DFT results

According to vdW-DF, a neutral Mo vacancy in ScMo2Al4 [I4/mmm] (28-atom cell) has an electronic DOS in a window of about ±0.4 eV centered on the Fermi energy of 0.495 states/eV per atom.
At the r2SCAN level, orthorhombic KVHFCl2 [Pmmm] shows an electronic DOS in a window of about ±0.4 eV centered on the Fermi energy of 0.312 states/eV per atom, a spin polarisation near the Fermi level of 100 % and a largest local magnetic moment (spin contribution) of 1.820 Bohr magnetons.
At the LDA level, a neutral vacant silicon site in cubic CoAlSi [F-43m] (24-atom host supercell) shows an electronic DOS in a window of about ±0.4 eV centered on the Fermi energy of 0.624 states/eV per atom.
According to r2SCAN, triclinic In3Te2S2 [P-1] has an electronic DOS in a window of about ±0.4 eV centered on the Fermi energy of 0.227 states/eV per atom.
According to r2SCAN+SOC, Bi substituting for V in VSi2 [P3212] (1 in 9) has an electronic DOS in a window of about ±0.4 eV centered on the Fermi energy of 0.402 states/eV per atom.
At the mBEEF level, nickel-site copper in tetragonal Ti2NiB2 [P4/mbm] (1 in every 8 substituted) shows an electronic DOS in a window of about ±0.4 eV centered on the Fermi energy of 0.571 states/eV per atom.
According to r2SCAN, tellurium-site chlorine (site 1 of 2) in rhombohedral Y8PtP3Te4 [R-3m] (with 6.25% chlorine) has an electronic DOS in a window of about ±0.4 eV centered on the Fermi energy of 0.517 states/eV per atom.
At the HSE06 level, tantalum-site tungsten in orthorhombic TaV2Si6 [C222] (1 in every 4 substituted) shows an electronic DOS in a window of about ±0.4 eV centered on the Fermi energy of 0.285 states/eV per atom.